| Formula | Symmetry | System | Functional | Remark | Isotropic ²⁹Si hyperfine coupling a [MHz] | Axial ²⁹Si hyperfine coupling b (A∥ = a + 2b) [MHz] |
|---|---|---|---|---|---|---|
| Si | - | antimony-silicon pair (Sb_Si–Si_i), charge 0, spin 1/2, about Cs symmetry, nucleus: Si with 4 Si at 2.32 to 2.37 Å, 5.08 Å from the atom with the most spin, mean of 2 alike | DFT-HSE06 | the isotropic part lacks core polarization | -43.1 | -3.43 |
| 4H-SiC | - | fluorine-fluorine pair (F_i–F_i), 4H polytype, charge -1, spin 1/2, about Cs symmetry, nucleus: Si with 4 C at 1.85 to 1.89 Å, 4.41 Å from the atom with the most spin | PBEsol on HSE06 geometries | this charge is never the stable one; the isotropic part lacks core polarization | -7.63 | -1.20 |
| low quartz (SiO2) | - | arsenic-hydrogen pair (As_Si–H_i), charge -1, spin 1/2, about C1 symmetry, nucleus: Si with 4 O at 1.58 to 1.63 Å, 2.94 Å from the atom with the most spin | r²SCAN on HSE06 geometries | this charge is never the stable one; the isotropic part lacks core polarization | -25.5 | -1.99 |
| β-Si3N4 | P63/m | titanium-vacancy pair (TiSi–VN), charge -2, spin 1/2, on the N site with 3 Si at a mean 1.74 Å, about Cs symmetry, nucleus: Si with 4 N at 1.67 to 1.75 Å, 3.02 Å from the atom with the most spin | r²SCAN on HSE06 geometries | the isotropic part lacks core polarization | -15.5 | -1.38 |